First-principles data

When Ni5Pd3Ag2Cu2In4 in #8 is calculated with AM05 (remark: doubtful: it includes the strain energy of another functional's geometry), the energy of mixing from Ni4AgCuIn2 and Pd4AgCuIn2 in the Pm structure is 12.01 meV/atom.